DFT results

formula; case; theory; remark; equivalent single-line IR intensity of the bleach (peak-height basis, per cell) [km/mol]
bare Ru(0001); "loss peak (mostly the C-H stretch of CH3 bonded to N; the highest in wavenumber of 3 such) in the infrared difference spectrum (after less before, reacting groups only, field normal to the surface, 20 cm-1 line width) of the step NMe2* → NMe* + CH3* (earlier: NMe2 is adsorbed alone), 1.0 nm² cell"; r2SCAN+rVV10; "not checked against measurements; the product may have lower forms"; 40
(101)-oriented alpha-cristobalite SiO2 with 4.9 Q3 Si-OH surface sites per nm²; loss peak (mostly the antisymmetric deformation of CH3 bonded to Si) in the infrared difference spectrum (after less before, reacting groups only, field normal to the surface, 20 cm-1 line width) of the step O-SiMe3* + AlCl3 → O-AlCl2* + SiMe3Cl (earlier: SiMe3(NMe2) binds at O-H and loses NMe2 as HNMe2), 1.6 nm² supercell; r2SCAN+rVV10; "not checked against measurements; the product may have lower forms"; 7.8
amorphous Si3N4 with 4.3 NH2/nm² and 4.3 NH/nm²; "loss peak (mostly the scissor of NH2 bonded to Si; the lower in wavenumber of 2 such) in the infrared difference spectrum (after less before, reacting groups only, field normal to the surface, 20 cm-1 line width) of the step N-H* + SiMe3(NMe2) → N-SiMe3* + HNMe2, 1.2 nm² supercell"; r2SCAN+rVV10; "not checked against measurements; one small patch, and a learned potential made the glass; the product may have lower forms"; 8.1
bare Rh(111); loss peak (mostly the wag of CH2 bonded to C and two Rh) in the infrared difference spectrum (after less before, reacting groups only, field normal to the surface, 20 cm-1 line width) of the step Et* + H* → C2H6 (earlier: C2H6 dissociates at a bond to H), 1.0 nm² cell; r2SCAN+rVV10; "not checked against measurements; the product may have lower forms"; 2.7
saturated AlN(10-10) with one Al–NH2 bond per topmost Al and one N–H bond per topmost N; loss peak (mostly the symmetric N-H stretch of weakly hydrogen-bonded NH2 bonded to Al) in the infrared difference spectrum (after less before, reacting groups only, field normal to the surface, 20 cm-1 line width) of the step N-H* + N-Hf(NH2)3* → (N)2Hf(NH2)2* + NH3 (earlier: HfCl4 binds at N-H and loses Cl as HCl, then NH3 replaces the grafted group's Cl with NH2, releasing HCl (three times)), 0.9 nm² supercell; r2SCAN+rVV10; "not checked against measurements; the product may have lower forms"; 10
hydroxylated monoclinic HfO2(-111) slab carrying 2.3 bridging and 2.3 terminal OH groups per square nanometer; loss peak (mostly the O-H stretch of hydrogen-bonded OH bonded to two Hf) in the infrared difference spectrum (after less before, reacting groups only, field normal to the surface, 20 cm-1 line width) of the step O-H* + ZrCl4 → O-ZrCl3* + HCl, 1.3 nm² supercell; r2SCAN+rVV10; "not checked against measurements; the product may have lower forms"; 75